{"formula": "Cr₂MnO₈", "sg": "P3̄", "xc": "r2SCAN+rVV10", "E_f [eV/atom]": -1.76}
{"formula": "Ag₆Ba₅", "sg": "Cmmm", "case": "neutral barium vacancy, μ_Ba at the Ba-rich limit", "xc": "r²SCAN", "E_f [eV]": 1.64}
{"formula": "SrAuP", "sg": "P63/mmc", "case": "(10-11) surface", "xc": "r²SCAN", "vacuum work function [eV]": 2.44}
{"formula": "GaLaTe₂", "sg": "R3̄m", "xc": "HSE06", "calculated bandgap energy [eV]": 0.88}